Q: What does ωB97X-D3(BJ) give for the product adduct in the gas-phase ligand-exchange reaction of RhF6 with BCl3 to give RhClF5 and BCl2F (quartet)?
A: The relative entropy at 298 K and 1 bar (vs. separated reactants) is -137.4 J/(mol K), the length of the additional F-B bond between the two reactants is 1.47 Å, the Mayer bond order of the additional F–B bond between the two reactants is 0.73, the sum of Hirshfeld atomic charges Σq over the fragment from reactant 1 is -0.15 e and the net spin population on the first reactant fragment is 1.98.

Q: What does ωB97X-D3(BJ) give for the reactant complex of the gas-phase ligand exchange Al(CH3)F2 + Al(CH3)3 → Al(CH3)2F + Al(CH3)2F (singlet)?
A: The relative entropy at 298 K and 1 bar (vs. separated reactants) is -188.8 J/(mol K), the r(Al–Al) for the extra bond between the two reactant fragments is 2.53 Å, the aluminum–aluminum Mayer bond order for the additional bond joining the two reactants is 0.25, the length of the additional C-Al bond between the two reactants is 2.16 Å, the Mayer bond order of the additional C–Al bond between the two reactants is 0.54 and the sum of Hirshfeld atomic charges Σq over the fragment from reactant 1 is -0.10 e.

Task: estimate the ωB97X-D3(BJ) result for the reactant adduct in the vapor-phase protolysis step W(CH3)4(NH2)2 + NH3 → W(CH3)3(NH2)3 + CH4 (singlet).
Answer: relative entropy at 298 K and 1 bar (vs. separated reactants) -162.6 J/(mol K) and sum of Hirshfeld atomic charges Σq over the fragment from reactant 1 -0.26 e

Q: What does ωB97X-D3(BJ) give for the product complex of the gas-phase protolysis Cu(hfac)(cod) + HCl → Cu(cod)Cl + Hhfac (singlet; Hhfac: hexafluoroacetylacetone (enol), cod: 1,5-cyclooctadiene, hfac: hexafluoroacetylacetonate)?
A: The relative entropy at 298 K and 1 bar (vs. separated reactants) is -137.7 J/(mol K) and the sum of Hirshfeld atomic charges Σq over the fragment from reactant 1 is 0.27 e.

Task: estimate the ωB97X-D3(BJ) result for the reactant complex of the gas-phase protolysis Ir(acac)(cod) + CH3CH(CH3)OH → Ir(CH3CH(CH3)O)(cod) + Hacac (singlet; Hacac: acetylacetone (enol), acac: acetylacetonate, cod: 1,5-cyclooctadiene).
Answer: relative entropy at 298 K and 1 bar (vs. separated reactants) -168.3 J/(mol K) and sum of Hirshfeld atomic charges Σq over the fragment from reactant 1 0.07 e

Q: What does ωB97X-D3(BJ) give for the pre-reaction complex of the gas-phase ligand exchange GaH(CH3)2 + BH3 → GaH2(CH3) + BH2CH3 (singlet)?
A: The relative entropy at 298 K and 1 bar (vs. separated reactants) is -150.0 J/(mol K), the length of the additional Ga-B bond between the two reactants is 2.21 Å, the Mayer bond order of the additional Ga–B bond between the two reactants is 0.34, the length of the additional H-B bond between the two reactants is 1.28 Å, the Mayer bond order of the additional H–B bond between the two reactants is 0.54 and the sum of Hirshfeld atomic charges Σq over the fragment from reactant 1 is 0.24 e.

Q: What does ωB97X-D3(BJ) give for the pre-reaction complex of the gas-phase protonolysis WO2Cl2 + (CH3)2NNH2 → WO2(CH3N(CH3)NH)Cl + HCl (singlet)?
A: The relative entropy at 298 K and 1 bar (vs. separated reactants) is -188.9 J/(mol K) and the sum of Hirshfeld atomic charges Σq over the fragment from reactant 1 is -0.29 e.

Q: What does ωB97X-D3(BJ) give for an intermediate formed when HfH(CH3O)3 undergoes gas-phase ligand exchange with BH3 to yield HfH2(CH3O)2 and BH2OCH3 (singlet, with both the old and the new bonds)?
A: The relative entropy at 298 K and 1 bar (vs. separated reactants) is -154.2 J/(mol K), the length of the additional Hf-B bond between the two reactants is 2.68 Å, the Mayer bond order of the additional Hf–B bond between the two reactants is 0.14 and the sum of Hirshfeld atomic charges Σq over the fragment from reactant 1 is 0.24 e.